(111) cubic Nb surface (space group Fd-3m), 15.4 Å film by DFT-PBEsol => WF 4.3 eV [lab value: Nb (bcc, Im-3m): work function 4.36 eV (single crystal, (111) face)]